Calculated properties

Calculations on H⁺ release on reaction of aqueous [Si(C₂H₄NO₂)(OH)₄]⁻ with H₂O to form [Si(C₂H₄NO₂)(OH)₅]²⁻ (ligand, in any protonation state: glycinate) with ωB97M-V/SMD//B3LYP-D4 with 12 explicit outer waters plus a DLPNO-CCSD(T) correction found without them (remark: the same calculation in ωB97M-V/SMD missed its lab check; the method's mean absolute error on like measurements is 1.9 log units) yield a pKa at 25 °C of 15.0.

Calculations on a Mg_Al center in YAl₃N₄ (Cm) (alloy with ordered site occupancy, 2a crystallographic site with 4 adjacent nitrogen atoms, 1.95 Å away on average) with DD-RSH-CAM (remark: a further charge may be stable; this method missed its lab check) yield a highest stable charge of 1 e and a lowest stable charge of -1 e.

With DFT-r2SCAN, we obtain for a single Zn impurity in porous organosilicate glass (SiCOH) with methyl groups numbering two-thirds of the Si atoms (charge: 0, configurational average over supercells) (remark: the glass is a bond-switching model) a Bader charge of Zn (at the start of migration) of 0.05 e, a net spin moment (at the start of migration) of 0 μB, a distance from Zn to its nearest atom (at the start of migration) of 3.29 Å and a strain energy of the glass (at the start of migration) of 0.00 eV.

Calculations on Mg on Ru's site at the top of the slip by [001] on (110) in RuAl (Pm-3m) with DFT-r2SCAN (remark: this method probably overstates the magnetism) yield a Bader charge of Mg (on the site nearest the fault plane) of 1.58 e, a distance from Mg to its nearest atom (on the site nearest the fault plane) of 2.563 Å, a Bader charge of Mg (far from the fault) of 1.57 e and a distance from Mg to its nearest atom (far from the fault) of 2.727 Å.